Simulation summary

Within r2SCAN, (111) cleavage through a layer of substitutional Te on Ir sites in Ir (Fm-3m) (3.91 Te per nm² or 1 per 4 primitive cells of the plane, neutral cell, cut between atomic planes 2.22 Å apart) (remark: not checked against measurements) is found to have a change in rigid work of separation per Te atom relative to the pure crystal of -2.15 eV, a critical cleavage stress σc for rigid separation of 30.3 GPa and a change in peak cohesive stress (σ_max − σ_max,pure)/σ_max,pure of -28.7 %.
Cleavage through a sheet of Te on Ru sites in the (0001) plane of Ru (P63/mmc) (3.95 Te per nm² or 1 per 4 primitive cells of the plane, neutral cell, cut between atomic planes 2.13 Å apart) was studied in r2SCAN (remark: not checked against measurements), where its change in rigid work of separation per Te atom relative to the pure crystal equals -2.55 eV, its critical cleavage stress σc for rigid separation equals 29.7 GPa and its change in peak cohesive stress (σ_max − σ_max,pure)/σ_max,pure equals -25.0 %.